Computed values

We ran DFT-HSE06 on NbRu<sub>3</sub> [I4/mmm, tetragonal] and found that its DOS near E<sub>F</sub> (about ±0.4 eV) is 0.774 states/eV per atom.

When NbMoCo<sub>2</sub>Si<sub>2</sub> [Pmn2<sub>1</sub>, orthorhombic] is calculated with DFT (LDA), the DOS near E<sub>F</sub> (about ±0.4 eV) is 0.645 states/eV per atom.

When substitutional lithium on the copper site (site 5 of 5) in NiCu<sub>8</sub>Al<sub>3</sub> [C2, monoclinic] (1 of 32 replaced) is calculated with r2SCAN+SOC, the DOS near E<sub>F</sub> (about ±0.4 eV) is 0.337 states/eV per atom.

When CaPdRuGe<sub>2</sub> [I-4m2, tetragonal] is calculated with SOGGA, the DOS near E<sub>F</sub> (about ±0.4 eV) is 0.420 states/eV per atom.

When Ir<sub>3</sub>Si [I4/mcm, tetragonal] is calculated with AM05, the DOS near E<sub>F</sub> (about ±0.4 eV) is 0.610 states/eV per atom.

We ran DFT-PBEsol on a neutral vacancy on the iridium sublattice (next to 12 Ir) in Ir<sub>7</sub>In [Fm-3m, cubic] (32-atom simulation cell) and found that its DOS near E<sub>F</sub> (about ±0.4 eV) is 0.803 states/eV per atom.

We ran MS-PBEl on substitutional gold on the molybdenum site (6-fold site) in pentamolybdenum trisilicide (Mo<sub>5</sub>Si<sub>3</sub>) [C2/c, monoclinic] (1 of 20 replaced) and found that its DOS near E<sub>F</sub> (about ±0.4 eV) is 0.644 states/eV per atom.

When a neutral vacancy on the copper sublattice (next to 12 Au) in Au<sub>8</sub>Cu<sub>3</sub> [C2/m, monoclinic] (33-atom simulation cell) is calculated with DFT-HSE06, the DOS near E<sub>F</sub> (about ±0.4 eV) is 0.238 states/eV per atom.